Simulation summary

HCN adsorbed on the ScSi (010) face terminated by scandium and silicon (c axis shortest, b axis longest) / rev-vdW-DF2 / d(C_ads–Sc_surf), shortest 2.22 Å / d(N_ads–Sc_surf), shortest 2.10 Å / intramolecular C–H bond length of the adsorbed species 1.11 Å / intramolecular C–N bond length of the adsorbed species 1.26 Å